We ran transition-state theory on ωB97M-V//r2SCAN+rVV10 with a CCSD(T) cluster correction on the reaction SiH2Cl* → SiH* + HCl(g) (elimination from an adsorbed fragment; the group's Cl leaves with one of its own H atoms) at the two atoms of one dimer (Si-SiH2Cl and Si-H) on otherwise H-covered Si(001)-2×1 (2.36 nm² cell) (remark: not checked against measurements) and found that its log10 of the rate constant of crossing the barrier in s⁻¹ (from the start of the path, 400 °C) is -9.4, its log10 of the rate constant of crossing the barrier in s⁻¹ (from the start of the path, 600 °C) is -4.0, its log10 of the rate constant of crossing the barrier in s⁻¹ (from the start of the path, 800 °C) is -0.7 and its log10 of the rate constant of crossing the barrier in s⁻¹ (from the start of the path, 1000 °C) is 1.6.
When wurtzite GaN with In on 16.7% of the cation sites ((0001) film at -1% biaxial strain, one quasi-random Ga40In8N48 cell) is calculated with r2SCAN+rVV10, the effective coordination number of Ga is 4.0, the mean bond length of Ga is 1.943 Å, the effective coordination number of In is 4.0, the mean bond length of In is 2.111 Å, the effective coordination number of N is 3.9 and the mean bond length of N is 1.960 Å.
When the gas-phase reaction Mo(PhEt)2 → Mo(cyclo[C(CH2)CHCHCHCHCH])(PhEt) + CH3 (PhEt: ethylbenzene) is calculated with optB88-vdW//PBE0-D3(BJ) (remark: not checked against measurements), the reaction enthalpy at 298 K is 296.1 kJ/mol.
We ran RPBE//r2SCAN+rVV10 on the reaction O(g) → O(surface) on bare Al(100) following oxygen adsorption, 12.6 × 10¹⁴ cm⁻² O added (1.27 nm² slab cell) (remark: r2SCAN+rVV10 missed its lab check; a rebuilt layer, which a real surface needn't reach) and found that its mean reaction energy (from zero up to this coverage) is -7.18 eV.
When a Ga atom (bonded to 4 O; 3.27 Å from the defect) at an O vacancy (charge 0; the missing O was bonded to 2 In and 1 Ga; nearest metals In at 1.6 Å, Ga at 1.9 Å, In at 2.0 Å, Ga at 3.2 Å and Ga at 3.2 Å) in amorphous phase of In-Ga-Zn-O with 1:3:2 cation stoichiometry is calculated with DFT-r2SCAN (remark: not checked against measurements; a learned potential made the glass; with the core hole its sign may differ), the initial-state Ga 1s binding-energy shift (relative to its element's mean in the defect-free film) is 0.13 eV and the initial-state Ga 1s binding-energy shift (relative to the same atom without the defect) is 0.20 eV.
We ran rev-vdW-DF2 on phenol adsorbed on bare Rh(111) (molecular adsorption, coverage 1.01 nm⁻²) (remark: the same calculation in r2SCAN+rVV10 missed its lab check) and found that its adsorption energy (negative if bound) is -2.49 eV.
When cyclo[CH2CH2CH2CH2CH2] adsorbed on Si-terminated tetragonal MoSi2(112) is calculated with rev-vdW-DF2, the zero-point energy change on adsorption is 0 eV, the net Bader charge on the adsorbate is -0.05 e, the work function change on adsorption (one adsorbate per 1.24 nm²) is -0.12 eV and the highest harmonic wavenumber of the adsorbate is 2995 cm-1.
We ran r2SCAN + harmonic transition-state theory on an O vacancy near the interface of nitrided SiO2 on the polar faces of 4H-SiC (0.4 Å into the amorphous SiO2 from interface 1, the Si face, (0001), of 4H-SiC against nitrided SiO2, total charge 0, reaction: Si-Si + H2O → Si-OH + H-Si) (remark: one path at one site in one model; may include a change elsewhere in the stack; an end point may not be fully relaxed; only H's modes are counted, with one too many at the saddle; no tunnelling; not checked against measurements) and found that its kinetic isotope effect on the forward rate, hydrogen over deuterium (at 125 °C) is 2.3, its kinetic isotope effect on the forward rate, hydrogen over deuterium (at 400 °C) is 1.6, its kinetic isotope effect on the reverse rate, hydrogen over deuterium (at 125 °C) is 1.1 and its kinetic isotope effect on the reverse rate, hydrogen over deuterium (at 400 °C) is 1.0.